When Sc at the Ta position (Sc$_{Ta}$) in TaRe (Cmmm) (1/16 substitution) is calculated with r2SCAN, the density of states N(E) averaged over approximately E$_F$ ± 0.4 eV is 0.459 states/eV per atom. When the (11-20) surface of InAlSb2 (P3m1) (8.9 Å film) is calculated with optB88-vdW, the specific surface energy is 0.47 J m⁻². We ran SevenNet-0 (machine-learned potential) on the (110) surface of zinc-blende BP (F-43m) (19.2 Å film) and found that its specific surface energy is 1.26 J m⁻². When a RuNiSi$_2$(010) slab (Pmn2$_1$) (16.4 Å thick layer) is calculated with PBE, the workfunction is 4.60 eV. We ran PET-MAD-S 1.6+D3(BJ) (machine-learned potential) on AlBNSb (P-6m2) and found that its volume is 18.3 Å³/atom. When a neutral Si monovacancy (V$_{Si}$) (site 1 of 3) in SiO$_2$ (C2) (supercell size: 24 atoms) is calculated with PBEsol, the mean outward relaxation of the nearest neighbours around the defect is -0.039 Å and the maximum atomic displacement in the host lattice is 0.859 Å. When a MnZn$_4$Se$_5$(11-20) slab (R3m) (8.2 Å thick layer) is calculated with AM05 (remark: doubtful: it includes the strain energy of another functional's geometry), the specific surface energy is 0.42 J m⁻². When an Al$_2$NP(11-20) slab (P3m1) (7.0 Å thick layer) is calculated with r2SCAN, the valence band maximum below the vacuum level is 5.54 eV.